compound & symmetry & method & remark & electron effective mass m* [m_0] \\
\hline
Ca2RuH6 & #225 & LDA & - & 0.64 \\
YInO2S & #99 & LAK & - & 0.28 \\
KCaP & #189 & optB88-vdW & - & 0.17 \\
cubic perovskite CsMgCl3 & Pm-3m & PBEsol & - & 0.35 \\
Zn3S2Te & I-4m2 & LDA & - & 0.14 \\
Al2Cl2IBr3 & #1 & HSE06+D3(BJ) & - & 0.79 \\
HfZrCo2As2 & P-4m2 & r2SCAN & doubtful & 1.33 \\
BeCd2Se3 & Cc & PBEsol & - & 0.12 \\
AgInGa4Te4Se4 & #111 & r2SCAN+D4 & - & 0.13 \\
RbBaHgAs & F-43m & r2SCAN & - & 0.20 \\
ScGe2NbO8 & I-4m2 & r2SCAN & - & 1.88 \\
ScSbGa2O6 & Pcc2 & PBEsol & - & 0.67 \\
InAl4SbAs4 & Imm2 & optB88-vdW & - & 0.08 \\
Cs2KAc3Te6 & #12 & HSE06 & doubtful & 0.48 \\
BiInF6 & #148 & PBEsol & doubtful & 0.64 \\
SrAg2Se2 & #139 & r2SCAN & - & 0.13 \\
ordered Li3Sb0.25As0.75 & #221 & r2SCAN & - & 0.38 \\
Rb3VSe4 & #217 & r2SCAN+SOC & - & 1.20 \\
Ag2ZnGeS2Te2 & Fmm2 & HSE06 & doubtful: the gap is so narrow that the bands may be inverted & 0.12 \\
Cs2BaMg2S4 & C2/m & r2SCAN & - & 0.35 \\
Cs2MgPbS4 & #121 & r2SCAN+rVV10 & doubtful & 0.61 \\
LiBaAs & #194 & r2SCAN & doubtful & 0.27 \\
BaSrSi & #216 & vdW-DF2 & doubtful: the gap is so narrow that the bands may be inverted & 1.35 \\
In3AlAs3Sb & #25 & HSE06 & - & 0.05 \\